Within HSE06, an N vacancy with added H near the interface of pseudomorphic Al0.25Ga0.75N on GaN(0001) (1.6 Å into the Al0.25Ga0.75N from interface 2, the N face, (000-1), of GaN against Al0.25Ga0.75N) (remark: one site in one model; the passivant doesn't stay bonded at the defect; not checked against measurements) is found to have a binding energy (positive if bound) relative to interstitial H 5.0 Å into the Al0.25Ga0.75N (Fermi level at the VBM of GaN) of 0.08 eV and a binding energy (positive if bound) relative to interstitial H 5.0 Å into the Al0.25Ga0.75N (Fermi level at mid-gap of GaN) of 0.97 eV.

O on N's site with added H near the interface of Al2O3 on Al0.25Ga0.75N(0001) (at a depth of 3.6 Å in Al0.25Ga0.75N, measured from interface 1 between its Ga face (0001) and Al2O3) was studied in HSE06 (remark: one site in one model; not checked against measurements), where its binding energy of H relative to an interstitial H 5.0 Å into the Al0.25Ga0.75N, E_F at the VBM of Al0.25Ga0.75N (positive = bound) equals -0.22 eV, its dissociation energy to interstitial H 5.0 Å inside the Al0.25Ga0.75N, Fermi level at the middle of the Al0.25Ga0.75N band gap equals -0.22 eV and its energy to release H into an interstitial site 5.0 Å into Al0.25Ga0.75N, Fermi level at the Al0.25Ga0.75N conduction-band minimum equals 1.02 eV.